r2SCAN+rVV10 predicts that MnPSe<sub>3</sub> (manganese phosphorus triselenide) (space group C2/m) has a nearest neighbours (P–Se) of 2.19 Å and a nearest neighbours (Mn–Se) of 2.71 Å. DFT-r2SCAN gives HfRh6Sn (space group P4/mmm) (remark: metallic, and in good metals electrons carry most of the heat) a bulk over shear modulus of 2.15, a longitudinal sound speed of 5.45 km/s, a transverse sound speed of 2.92 km/s, a mean sound speed of 3.26 km/s, a Debye temperature of 393 K and a minimum lattice thermal conductivity of 1.0 W/(m K). r2SCAN+U predicts that Sr<sub>2</sub>MnNbO<sub>6</sub> (space group I4/mmm) has a hole mass (in the ab plane) of 1.9 m_e and a hole mass (along c) of 0.32 m_e. DFT-r2SCAN gives Cr3As (space group Pm-3n) an elastic constant (C11) of 161 GPa, an elastic constant (C12) of -8.9 GPa and an elastic constant (C44) of 75.5 GPa. DFT-r2SCAN gives Hf<sub>4</sub>C<sub>2</sub>Se (space group R-3m) a permittivity at 633 nm (ε1) of 1.0 and a permittivity at 633 nm (ε2) of 16. DFT-r2SCAN predicts that Hf4Rh5Ir (space group C2/m) has an elastic constant (C44) of 85.3 GPa, an elastic constant (C55) of 77.8 GPa, an elastic constant (C66) of 91.6 GPa, an elastic constant (C15) of 15.3 GPa, an elastic constant (C25) of 12.5 GPa and an elastic constant (C35) of -17.1 GPa. r2SCAN+rVV10 gives AuY₂Te (space group No. 63) an electrons per atom (filled shells, Te 5p) of 4.6 and a band centre from the Fermi level (filled shells, Te 5p) of -4.10 eV. DFT-r2SCAN predicts that Rb3K2IO6 (space group C2/m) has a mean Bader basin volume (Rb) of 25.7 Å³, a mean Bader basin volume (K) of 19.2 Å³, a mean Bader basin volume (I) of 8.9 Å³ and a mean Bader basin volume (O) of 16.0 Å³. r2SCAN+rVV10 predicts that K<sub>2</sub>ZrAs<sub>2</sub> (space group Ibam) has a calculated least direct gap of 0.97 eV. r2SCAN shifted to the HSE06 gap gives Ag2Mg(CO3)2 (space group C2/m) a refractive index at 589 nm (at 20° from c) of 1.69, a refractive index at 589 nm (along b) of 1.87 and a refractive index at 589 nm (at 11° from a) of 1.89. DFT-r2SCAN gives Cu<sub>2</sub>GeSe<sub>4</sub> (space group I-42m) a wavelength (dip in reflectance) of 660 nm and a reflectance (dip in reflectance) of 8 %. DFT-r2SCAN gives RuOF<sub>3</sub> (space group P2<sub>1</sub>2<sub>1</sub>2<sub>1</sub>) an electron density of states mass of 12 m_e, an effective density of conduction states at 300 K of 9.9e+20 per cm³, a distance to the next conduction band of its spin of 0.00 eV, a hole mass of 1.4 m_e, a hole density of states mass of 5.4 m_e and an effective density of valence states at 300 K of 3.1e+20 per cm³. DFT-r2SCAN gives Sc<sub>8</sub>CTe<sub>4</sub>Se<sub>3</sub> (space group R-3m) a mean Bader charge (Sc) of 1.57 e, a mean Bader charge (C) of -2.52 e, a mean Bader charge (Te) of -1.33 e and a mean Bader charge (Se) of -1.58 e. DFT-r2SCAN predicts that Cu9SbAs2S12 (space group I-42m) has a shear modulus of 33.6 GPa, a Young's modulus of 88.5 GPa, a Poisson ratio of 0.32, a density of 4.59 g/cm³, a hydrostatic bulk modulus of 80.1 GPa and a universal anisotropy index of 0.83. r2SCAN+rVV10 predicts that C<sub>24</sub>H<sub>21</sub>F<sub>2</sub>NO<sub>3</sub> (space group P1) has an electron density of states mass of 6.6 m_e, an effective density of conduction states at 300 K of 4.2e+20 per cm³, a distance to the next conduction band of 0.05 eV, a hole mass of 42 m_e, a hole density of states mass of 15 m_e and an effective density of valence states at 300 K of 1.5e+21 per cm³. DFT-HSE06 predicts that Rb<sub>2</sub>TlAcF<sub>8</sub> (space group P2/m) has a calculated band gap of 5.13 eV.